Simulation summary

Task: estimate the DFT (LDA) result for Co [Fm-3m] (remark: doubtful).
Answer: density of states at the Fermi energy 1.174 states/eV per atom

Q: What does PBE+D3(BJ) give for trigonal WHfS3Se [P3m1, trigonal]?
A: The density of states at the Fermi energy is 0.244 states/eV per atom.

Q: What does DFT (PBEsol) give for NiSi2 [Fm-3m] (+3% biaxial strain in the (111) plane, other dimensions held)?
A: The density of states at the Fermi energy is 0.317 states/eV per atom, the Fermi velocity averaged over the Fermi surface is 6.763 10⁵ m/s, the energy difference ΔE with respect to the unstrained lattice is 24.36 meV per atom and the mean in-plane stress (negative in compression) is 9.456 GPa.

Task: estimate the DFT (LDA) result for tetragonal RuZrSr2O6 [P4/mmm, tetragonal].
Answer: density of states at the Fermi energy 0.453 states/eV per atom, near-EF spin polarization 16.37 % and maximum site-projected spin moment 0.891 Bohr magnetons

Task: estimate the DFT (PBEsol) result for TaV2MoCN3 [P3m1] (+2.4% biaxial strain in the (0001) plane, other dimensions held).
Answer: density of states at the Fermi energy 0.293 states/eV per atom

Q: What does AM05 give for rhombohedral Pt4SiGe3 [R3, rhombohedral] (on the lattice of Ni4SiGe3)?
A: The density of states at the Fermi energy is 0.250 states/eV per atom.

Task: estimate the WC result for hexagonal manganese sulfide [P63/mmc, hexagonal] (+3.38% shear strain between [1-100] and [0001]).
Answer: density of states at the Fermi energy 0.106 states/eV per atom, maximum site-projected spin moment 3.671 Bohr magnetons, energy difference ΔE with respect to the unstrained lattice 2.517 meV per atom and σ_shear 1.564 GPa
As measured, unstrained MnS (α, Fm-3m) has an ordered moment of 5 μB (for Mn, low temperature, neutron diffraction).

Task: estimate the rev-vdW-DF2 result for monoclinic Al2CuAg [P2/m, monoclinic] (-1.2% biaxial strain in the (001) plane).
Answer: density of states at the Fermi energy 0.322 states/eV per atom, Fermi velocity averaged over the Fermi surface 9.224 10⁵ m/s, energy difference ΔE with respect to the unstrained lattice 1.787 meV per atom and mean in-plane stress (negative in compression) -1.480 GPa

Q: What does rSCAN give for TiGe [P4/nmm] (on the lattice of TiCu)?
A: The density of states at the Fermi energy is 0.940 states/eV per atom and the Fermi velocity averaged over the Fermi surface is 3.727 10⁵ m/s.

Q: What does PBE+D3(BJ) give for rhombohedral SbGaSe2Te [R3m, rhombohedral]?
A: The density of states at the Fermi energy is 0.142 states/eV per atom.

Q: What does DFT (PBEsol) give for orthorhombic MoNb [Cmmm, orthorhombic]?
A: The density of states at the Fermi energy is 0.583 states/eV per atom, the Fermi velocity averaged over the Fermi surface is 8.170 10⁵ m/s, the polycrystalline shear modulus in the Voigt-Reuss-Hill approximation is 82.58 GPa, the polycrystalline Young's modulus (Hill) is 221.8 GPa, the polycrystalline Poisson's ratio ν (Hill average) is 0.343 and the longitudinal sound speed in the polycrystalline material is 6.008 km/s.

Task: estimate the DFT (PBEsol) result for tetragonal Ti3SrO6 [P4/mmm, tetragonal].
Answer: density of states at the Fermi energy 0.451 states/eV per atom, near-EF spin polarization 74.69 % and maximum site-projected spin moment 1.416 Bohr magnetons

Q: What does AM05 give for monoclinic Pd3CoSi4 [Pm, monoclinic] (+2.4% biaxial strain in the (001) plane)?
A: The density of states at the Fermi energy is 0.273 states/eV per atom.

Q: What does PBE+D3(BJ) give for monoclinic PtNbS4 [P2/m, monoclinic]?
A: The density of states at the Fermi energy is 0.682 states/eV per atom.

Task: estimate the DFT (PBEsol) result for monoclinic Ni3FeB4 [Pm, monoclinic] (+5.4% shear strain between [010] and [001]).
Answer: density of states at the Fermi energy 0.434 states/eV per atom, near-EF spin polarization -7.83 %, maximum site-projected spin moment 0.532 Bohr magnetons, energy difference ΔE with respect to the unstrained lattice 11.32 meV per atom and σ_shear 8.581 GPa

Task: estimate the DFT (r2SCAN) result for orthorhombic MoW [Cmmm, orthorhombic] (-1% biaxial strain in the (100) plane).
Answer: density of states at the Fermi energy 0.469 states/eV per atom and Fermi velocity averaged over the Fermi surface 8.631 10⁵ m/s

Q: What does vdW-DF2 give for monoclinic Ge3Sn3Si2 [Cm, monoclinic] (at 4.5 GPa)?
A: The density of states at the Fermi energy is 0.040 states/eV per atom.

Task: estimate the GFN1-xTB (tight binding) result for Si4Ge3C [P-43m] (+3% biaxial strain in the (001) plane).
Answer: density of states at the Fermi energy 0.122 states/eV per atom, energy difference ΔE with respect to the unstrained lattice 14.59 meV per atom and mean in-plane stress (negative in compression) 3.858 GPa

Q: What does DFT (PBEsol) give for orthorhombic CrNb3N4 [Imm2, orthorhombic] (-1.5% biaxial strain in the (010) plane, other dimensions held)?
A: The density of states at the Fermi energy is 0.355 states/eV per atom, the energy difference ΔE with respect to the unstrained lattice is 11.53 meV per atom and the mean in-plane stress (negative in compression) is -12.73 GPa.

Task: estimate the DFT (LDA) result for tetragonal ditantalum silicide [I4/mcm, tetragonal] (+1% biaxial strain in the (100) plane).
Answer: density of states at the Fermi energy 0.531 states/eV per atom, energy difference ΔE with respect to the unstrained lattice 3.384 meV per atom and mean in-plane stress (negative in compression) 3.408 GPa

Task: estimate the DFT (LDA) result for Ta2TiC2 [R-3m].
Answer: density of states at the Fermi energy 0.230 states/eV per atom

Task: estimate the RPBE result for orthorhombic Bi2Ag [Cmcm, orthorhombic] (remark: doubtful).
Answer: density of states at the Fermi energy 0.433 states/eV per atom

Q: What does vdW-DF2 give for monoclinic SnHgAl2 [Cm, monoclinic]?
A: The density of states at the Fermi energy is 0.436 states/eV per atom.

Task: estimate the DFT (r2SCAN) result for hexagonal Ti6BSi2 [P-62m, hexagonal] (+1.5% shear strain between [1-100] and [0001]).
Answer: density of states at the Fermi energy 0.525 states/eV per atom, energy difference ΔE with respect to the unstrained lattice 1.306 meV per atom and σ_shear 1.917 GPa

Q: What does DFT (PBE) give for tetragonal Pt3FeCo4 [I4/mmm, tetragonal] (+3% biaxial strain in the (001) plane, other dimensions held)?
A: The density of states at the Fermi energy is 1.272 states/eV per atom, the maximum site-projected spin moment is 3.050 Bohr magnetons and the mean in-plane stress (negative in compression) is 11.76 GPa.

Q: What does DFT (PBEsol) give for tetragonal WZrC2 [P4/mmm, tetragonal]?
A: The density of states at the Fermi energy is 0.361 states/eV per atom and the Fermi velocity averaged over the Fermi surface is 7.479 10⁵ m/s.

Task: estimate the DFT (r2SCAN) result for orthorhombic PtPdGe2 [Pmc21, orthorhombic].
Answer: density of states at the Fermi energy 0.272 states/eV per atom

Task: estimate the DFT (PBE) result for cubic BiHgCs2F6 [Fm-3m, cubic] (at 1 GPa).
Answer: density of states at the Fermi energy 0.344 states/eV per atom

Q: What does rVV10 give for 1T-chromium ditelluride [P-3m1, trigonal]?
A: The density of states at the Fermi energy is 0.529 states/eV per atom, the Fermi velocity averaged over the Fermi surface is 5.113 10⁵ m/s, the near-EF spin polarization is 42.96 % and the maximum site-projected spin moment is 2.669 Bohr magnetons.

Q: What does DFT (PBE) give for tetragonal Sn2NiPdAg4 [P-4m2, tetragonal] (remark: doubtful)?
A: The density of states at the Fermi energy is 0.430 states/eV per atom.

Q: What does rVV10 give for hexagonal ReSnTe4 [P-6m2, hexagonal] (at 3 GPa) (remark: doubtful)?
A: The density of states at the Fermi energy is 0.741 states/eV per atom.

Task: estimate the DFT (PBEsol) result for trigonal Al2Hf4CO [P-3m1, trigonal].
Answer: density of states at the Fermi energy 0.425 states/eV per atom